Calculated properties

| Compound | Symmetry | Case | Functional | Result |
|---|---|---|---|---|
| monoclinic TiTaWSi6 | P2 | uniaxial strain ∥ [001]: -1.5% | r2SCAN | lattice constant a 4.696 Å; b lattice parameter 6.511 Å; c 4.645 Å; mass per unit volume 7.799 g/cm³; mean nearest-neighbour (NN) spacing 2.529 Å; shortest W nearest-neighbour distance 2.562 Å |
| orthorhombic Cs2NiP2 | Cmcm | - | PBE | lattice constant a 6.992 Å; b lattice parameter 14.74 Å; c 5.946 Å |
| orthorhombic FeTeSe | Pmn2_1 | uniaxial strain ∥ [010]: +0.75% | PBEsol | lattice constant a 3.693 Å; b lattice parameter 4.981 Å; c 5.933 Å; mass per unit volume 7.987 g/cm³; mean nearest-neighbour (NN) spacing 2.412 Å; shortest Fe nearest-neighbour distance 2.381 Å |
| trigonal TiMo2NbS8 | P3m1 | uniaxial strain ∥ [1-100]: -1% | PBE+D3(BJ) | lattice constant a 3.199 Å; c 23.83 Å; mass per unit volume 4.602 g/cm³; mean nearest-neighbour (NN) spacing 2.412 Å; shortest Ti nearest-neighbour distance 2.394 Å; largest Ti–ligand distance in the first coordination shell 2.407 Å |
| orthorhombic CSn5 | Imm2 | external pressure of 2 GPa | PBEsol | lattice constant a 4.128 Å; b lattice parameter 12.68 Å; c 6.042 Å; mass per unit volume 6.357 g/cm³; mean nearest-neighbour (NN) spacing 2.397 Å; mean first-shell distance at the Sn site 2.603 Å |
| trigonal TaW3S7Se | P3m1 | (0001) biaxial strain, ε = +1.5% | PBE+D3(BJ) | lattice constant a 3.254 Å; c 24.21 Å; mass per unit volume 7.751 g/cm³; mean nearest-neighbour (NN) spacing 2.443 Å; shortest W nearest-neighbour distance 2.419 Å; largest W–ligand distance in the first coordination shell 2.538 Å |
| Co2NiC | I-42m | - | PBE | lattice constant a 8.308 Å; c 4.184 Å |
| La2NiZnS6 | R-3 | at 4 GPa | PBE | lattice constant a 6.838 Å; c 14.15 Å; mass per unit volume 5.167 g/cm³; mean nearest-neighbour (NN) spacing 2.418 Å; shortest La nearest-neighbour distance 2.844 Å; largest La–ligand distance in the first coordination shell 3.548 Å |